First-principles data

r2SCAN+rVV10 gives one NO molecule in OSG (SiCOH) with a Si-CH2-Si to Si-O-Si ratio of 1:3 (Si32C16O48H32 cell) (remark: not checked against measurements; the glass is a bond-switching model; the search can miss sites where the gas takes an electron or reacts) a barrier to permeation (highest point of the easiest path through the glass, relative to the free gas, median over 5 cells) of 0.31 eV and a barrier to permeation with zero-point energy (highest point of the easiest path through the glass, relative to the free gas, median over 5 cells) of 0.36 eV.

PBE0-D3(BJ) on r2SCAN+rVV10 geometries gives one CO2 molecule in P2O5-SiO2 glass with an atomic ratio Si:P of 8:1 (model composition Si32P4O74) (remark: not checked against measurements; the glass is a bond-switching model; in some cells what the saddle joins is unconfirmed, or the barrier is only a lower bound for its path) a barrier to permeation (highest point of the easiest path through the glass, relative to the free gas, median over 5 cells) of 0.77 eV and a barrier to diffusion (highest point of the easiest path through the glass, relative to the lowest site, median over 5 cells) of 1.18 eV.

r2SCAN on r2SCAN+rVV10 geometries predicts that one Kr atom in SiO2 (amorphous) (remark: not checked against measurements; a learned potential made the glass) has a barrier to permeation (highest point of the easiest path through the glass, relative to the free gas, median over 5 cells) of 1.90 eV and a barrier to diffusion (highest point of the easiest path through the glass, relative to the lowest site, median over 5 cells) of 1.91 eV.

r2SCAN on r2SCAN+rVV10 geometries predicts that one He atom in OSG network (SiCOH) of composition Si27C18O45H54 with 1.5 silicon atoms per CH3 group (at the bottleneck of one simulation cell, centered 2.26 Å from the nearest atom of the unperturbed glass, shortest guest–host contact He···H 2.45 Å) (remark: not checked against measurements; the glass is a bond-switching model; what the saddle joins is unconfirmed; the barrier is only a lower bound for its path) has a barrier to permeation (highest point of the easiest path through the glass, relative to the free gas) of 0.07 eV and a barrier to diffusion (highest point of the easiest path through the glass, relative to the lowest site) of 0.06 eV.

rev-vdW-DF2 on r2SCAN+rVV10 geometries gives one N2 molecule in Si4O5N2 (amorphous) (passing through one cell's bottleneck, a ring of 7 Si, 3 N and 4 O, centre 2.13 Å from the closest atom of the undisturbed matrix, closest approach of guest N to host O 2.53 Å) (remark: not checked against measurements; a learned potential made the glass) a barrier to permeation (highest point of the easiest path through the glass, relative to the free gas) of 1.29 eV and a barrier to diffusion (highest point of the easiest path through the glass, relative to the lowest site) of 1.31 eV.

r2SCAN+rVV10 predicts that one N2 molecule in a-SiC:H (42 at.% H, Si40C44H60) (at the bottleneck of one simulation cell, centered 1.39 Å from the nearest atom of the unperturbed glass, shortest guest–host contact N···H 2.11 Å) (remark: not checked against measurements; the glass is a bond-switching model) has a barrier to permeation (highest point of the easiest path through the glass, relative to the free gas) of 1.08 eV, a barrier to diffusion (highest point of the easiest path through the glass, relative to the lowest site) of 1.26 eV and a zero-point correction to the barrier to permeation of 0.05 eV.

rev-vdW-DF2 on r2SCAN+rVV10 geometries gives one Ne atom in a-SiCN:H with 39 at.% H (modeled as Si36N22C28H54) (one cell's bottleneck, 12 Si/5 C/7 N ring, center 1.75 Å from nearest pristine-glass atom, min. contact 2.01 Å (Ne–H)) (remark: not checked against measurements; the glass is a bond-switching model) a barrier to permeation (highest point of the easiest path through the glass, relative to the free gas) of 0.82 eV and a barrier to diffusion (highest point of the easiest path through the glass, relative to the lowest site) of 0.93 eV.

r2SCAN+rVV10 predicts that one NH3 molecule in borophosphosilicate glass (Si28B6P4O75, B:P:Si = 3:2:14) (in the ring of 7 Si, 1 B, 1 P and 9 O atoms forming one cell's bottleneck, centered 2.09 Å from the closest atom of the undeformed glass, with a closest contact of 2.24 Å between H and O) (remark: not checked against measurements; the glass is a bond-switching model; a lower path may be missing) has a barrier to permeation (highest point of the easiest path through the glass, relative to the free gas) of 0.36 eV, a barrier to diffusion (highest point of the easiest path through the glass, relative to the lowest site) of 1.40 eV and a zero-point correction to the barrier to permeation of 0.10 eV.

r2SCAN on r2SCAN+rVV10 geometries gives one HF molecule in Si36O75H6 model of amorphous SiO2 with a 1:6 OH-to-Si ratio (diffusion bottleneck of a single cell, in an Si11O11 ring, centered 1.67 Å from the closest atom of the guest-free glass, closest contact d(H–O) = 1.47 Å) (remark: not checked against measurements; the glass is a bond-switching model) a barrier to permeation (highest point of the easiest path through the glass, relative to the free gas) of 0.26 eV and a barrier to diffusion (highest point of the easiest path through the glass, relative to the lowest site) of 0.91 eV.

PBE0-D3(BJ) on r2SCAN+rVV10 geometries predicts that one NH3 molecule in a-SiCN:H with 21 at.% H (modeled as Si46N32C26H28) (at the bottleneck of a single glass model, ring made of 8 Si, 3 C and 5 N, centered 1.33 Å from the nearest atom of the undeformed glass, closest gas–glass pair H–H at 1.70 Å) (remark: not checked against measurements; the glass is a bond-switching model; bonds of the glass change; for the intact gas, which may also react with the glass; counted from a lower form of the glass; a lower path may be missing) has a barrier to permeation (highest point of the easiest path through the glass, relative to the free gas) of 2.47 eV and a barrier to diffusion (highest point of the easiest path through the glass, relative to the lowest site) of 3.64 eV.

r2SCAN on r2SCAN+rVV10 geometries predicts that one He atom in organosilicate glass (SiCOH) with one methyl group to three Si (modelled as Si30C10O55H30) (at one cell's bottleneck, in a ring of 13 Si and 13 O atoms, centred 1.6 Å from the nearest atom of the undisturbed glass, closest contact He to H 2.15 Å) (remark: not checked against measurements; the glass is a bond-switching model) has a barrier to permeation (highest point of the easiest path through the glass, relative to the free gas) of 0.20 eV and a barrier to diffusion (highest point of the easiest path through the glass, relative to the lowest site) of 0.21 eV.